Calculated properties

TiMo2SiC4 (space group P3m1) / HSE06 / K<sub>0</sub>: 212 GPa
3C-SiC / AFQMC / K<sub>0</sub>: 227 GPa; vs experimental value: bulk modulus = 224 GPa (β (cubic))
Mg<sub>3</sub>BeSe<sub>4</sub> (space group P-43m) / LDA / K<sub>0</sub>: 58 GPa
AsNO (space group I212121) / PET-OMAD-S (machine-learned potential) / K<sub>0</sub>: 39 GPa